DFT results

| crystal | theory | valence offset (film less substrate) [eV] | conduction offset (film less substrate) [eV] |
|---|---|---|---|
| Y2GeO5(10-1) on a ZrGeO4(112) substrate | r²SCAN+rVV10 with HSE06 band edges | 0.243 | 0.283 |
| KO(111) on an InP(111)B substrate | r²SCAN+rVV10 with HSE06 band edges | -0.369 | 2.49 |